OFR2 predicts that Ba2HfZrSi2O10 (space group P-1, No. 2) (remark: doubtful) has a directionally averaged hole effective mass (harmonic mean) of 2.041 m_e.
optPBE-vdW predicts that KAuGe2 (space group P4/mmm, No. 123) (remark: doubtful: the gap is so narrow that the bands may be inverted) has a directionally averaged hole effective mass (harmonic mean) of 0.482 m_e.
HSE06+D3(BJ) gives MgZnPb2Br8 (space group C2/m, No. 12) a directionally averaged hole effective mass (harmonic mean) of 0.757 m_e, a VRH shear modulus G of 10.63 GPa, a VRH Young's modulus of 27.26 GPa, an ω_max(Γ) of the simulation cell of 231.2 1/cm, an excess enthalpy over a mechanical mixture of P2/m MgPbBr4 and P2/m ZnPbBr4 of 0.682 meV/atom and an isotropic Poisson ratio (VRH) of 0.282.
r2SCAN+rVV10 predicts that Lu5YO9 (space group P3m1) has a directionally averaged hole effective mass (harmonic mean) of 1.058 m_e.
PBEsol+D3(BJ) predicts that Ba2AlO3Br (space group P4/nmm, No. 129) has a directionally averaged hole effective mass (harmonic mean) of 1.481 m_e.
DFT-PBEsol predicts that Cs3LiBr4 (space group Pm-3m, No. 221) (remark: doubtful) has a directionally averaged hole effective mass (harmonic mean) of 1.357 m_e.
DFT (r2SCAN) gives Sc2SnGeO7 (space group Cm, No. 8) (remark: doubtful) a directionally averaged hole effective mass (harmonic mean) of 2.225 m_e.
DFT-PBEsol gives ZnAt2 (space group I-42d, No. 122) a directionally averaged hole effective mass (harmonic mean) of 0.378 m_e, a VRH shear modulus G of 6.62 GPa, a VRH Young's modulus of 16.38 GPa, a C11 of 15.84 GPa, a C12 of 3.53 GPa and a C13 of 10.51 GPa.
LDA (VWN) gives CaMgPH (space group P4/nmm, No. 129) a directionally averaged hole effective mass (harmonic mean) of 0.812 m_e.
AM05 predicts that CsBiIn2Br6 (space group R3, No. 146) has a directionally averaged hole effective mass (harmonic mean) of 0.964 m_e.
DFT-PBEsol predicts that Tl3Cd2Cl7 (space group I4/mmm, No. 139) (remark: doubtful) has a directionally averaged hole effective mass (harmonic mean) of 0.987 m_e.
DFT-PBEsol gives magnesium cyanamide (MgCN2) (space group R-3m, No. 166) (at 16 GPa) a directionally averaged hole effective mass (harmonic mean) of 1.051 m_e.
DFT (r2SCAN) predicts that KBiSe2 (space group R3m, No. 160) has a directionally averaged hole effective mass (harmonic mean) of 1.260 m_e.
TASK predicts that Sr3SbBr3 (space group Pm-3m) has a directionally averaged hole effective mass (harmonic mean) of 0.454 m_e.
rVV10 gives As4TeSe3Cl4 (space group P1) a directionally averaged hole effective mass (harmonic mean) of 0.650 m_e, a VRH shear modulus G of 10.87 GPa, a VRH Young's modulus of 28.82 GPa, an ω_max(Γ) of the simulation cell of 246.8 1/cm and an isotropic Poisson ratio (VRH) of 0.325.
rev-vdW-DF2 gives BaSrI2Cl2 (space group R3m, No. 160) a directionally averaged hole effective mass (harmonic mean) of 1.048 m_e and an ω_max(Γ) of the simulation cell of 148.1 1/cm.